Within r²SCAN, Ti2Zr3Si3 (P63/mcm, #193) is found to have a computed bandgap of 0.0 eV.
RbNaCd3O4 (Cm) was studied in HSE06, where its computed bandgap equals 1.8 eV.
Within PBE, GeSiO4 (P3121, #152) is found to have a computed bandgap of 4.2 eV.
La2CN3Cl (Cmmm, #65) was studied in HSE06, where its computed bandgap equals 2.7 eV.
NbCsBr3 (P-6m2, #187) was studied in r2SCAN+rVV10, where its computed bandgap equals 1.4 eV.
Within r2SCAN+rVV10, LaPI6 (R3, #146) (treated as non-magnetic) is found to have a computed bandgap of 2.5 eV.
Al2LuLaO6 (R3, #146) was studied in HSE06, where its computed bandgap equals 6.8 eV.
Within PBE, SnCaGeF6 (Cc, #9) is found to have a computed bandgap of 4.7 eV.